Simulation summary

We ran RPBE on He interstitial at a prismatic ⟨a⟩ edge dislocation in hexagonal cobalt (Co) in P6_3/mmc (b = 1/3⟨11-20⟩, line direction [0001], slip plane (1-100), one defect per 8.2 Å of dislocation line) (remark: an electronic state is unsure) and found that its Löwdin charge of He (at the core) is 0.05 e.